Calculated properties

Calculations on a surface Ru atom (bonded to H, 6 Al and 4 Ru, and to 2 Si of the adsorbate; 0.2 Å above the adsorbate-free surface's top heavy atom) beside reacted trisilylamine (split into H4NSi3 (on Al and Ru) and 5 × H (on Ru)) on pristine RuAl (110) facet (at a coverage of 1.00/nm²) with r2SCAN+rVV10 (remark: other products may be lower) yield a max. Ru-Si bond length (substrate-adsorbate) of 2.66 Å.